RuAl (Pm-3m), step running along the [1-10] direction on the (110) facet, single-height unreconstructed steps separated by 8.9 Å terraces on (3 3 -1), edge termination ranked second in stability by PBEsol at the centre of the chemical potential window, lowest coordination number 7 on Ru, 0.5 Al atoms missing per period with respect to bulk and terraces by LDA on rescaled PBEsol geometries (remark: the same calculation in r2SCAN+rVV10 missed its lab check) -> formation energy per step period at the center of the chemical potential range bounded by the pure elements 1663 meV, step formation energy β per unit length (chemical potentials halfway between the elemental limits) 397.1 meV/Å, E_step per period (Ru-rich, μ_Ru = μ of pure Ru) 1349 meV, E_step per period (Al-rich, μ_Al = μ of pure Al) 1977 meV